With r²SCAN, we obtain for tetragonal Ni4Co4Mn [I4/mmm] an enthalpy of formation of -0.04 eV atom⁻¹.
With r²SCAN, we obtain for the (101) face of tetragonal CrTi2 [I4/mmm] (14.5 Å film) a N(E) within ~0.2 eV of EF of 1.469 states/eV per atom.
Calculations on Te_Se (next to 6 Sn) in trigonal Sn4Pb2S3Se3 [P-3m1] (1 in 9) with HISS+SOC yield a calculated E_gap (HOMO-LUMO) of 0.150 eV.
Calculations on the (11-20) face of trigonal RuLiRbF6 [P312] (5.3 Å film) with r2SCAN+rVV10 (remark: doubtful: the run may have ended in a false, metastable or unconverged electronic or spin state) yield a magnetic moment of 0.22 Bohr magnetons per atom.
Calculations on the (10-10) face of hexagonal Al2Sc [P63/mmc] (4.6 Å film) with r²SCAN yield a N(E) within ~0.2 eV of EF of 0.511 states/eV per atom.
Calculations on Lu substituting for Pd in B2 PdCu [Pm-3m] (1 in 16) with r²SCAN yield a substitutional energy of -1.90 eV.
Calculations on neutral Rb_i in monoclinic TaRbSBr4 [C2] (28-atom cell) with r2SCAN+D3(BJ)-ATM yield a total spin magnetic moment of the cell of 1 μB and a largest local magnetic moment (spin contribution) of 0.281 μB.
With HSE06, we obtain for CsCuO [I4/mmm] an enthalpy of formation of -0.98 eV atom⁻¹.